At the hybrid DFT (HSE06) level, tetragonal ordered Cs₁.₅K₀.₅Te (P-4m2, no. 115) shows a calculated E_gap of 2.49 eV. According to r²SCAN+D3(BJ)-ATM, tetragonal Cd₂GeO₄ (I-42m, no. 121) has an E_f of -1.50 eV per atom.